1. NbHfCo4Si4 (space group Cmmm), under uniaxial strain of +0.8% in the [100] direction: r²SCAN average DOS within approximately ±0.2 eV of the Fermi level 0.423 states/eV per atom, strain energy per atom 0.903 meV per atom, axial stress under uniaxial loading (tensile positive) 2.728 GPa
2. RhAcH6 (space group R-3m): HSE06 min. optical phonon freq. at Γ (imag. as negative) 80.10 cm-1
3. SrMgYWO6 (space group Cm): PBEsol Debye characteristic temperature from elastic data 454.3 K
4. τ-manganese aluminum (space group P4/mmm), under uniaxial strain of -0.5% in the [100] direction: PBEsol magnetic moment per atom 1.14 Bohr magnetons per atom
5. In6NP2As3 (space group P3m1), +1% isotropic strain within the (0001) plane: r²SCAN (remark: without LO-TO splitting) highest phonon wavenumber at q = 0 (without LO–TO splitting) 500 cm-1
6. Cd2MnI6 (space group P-31m): r²SCAN+SOC magnetic moment per atom 0.56 Bohr magnetons per atom
7. SrBi2ZrO6 (space group R3), at 8 GPa: r²SCAN computed VBM–CBM gap 3.45 eV
8. ordered YSb0.2P0.8 (space group Immm): HSE06 volume 24.1 Å³/atom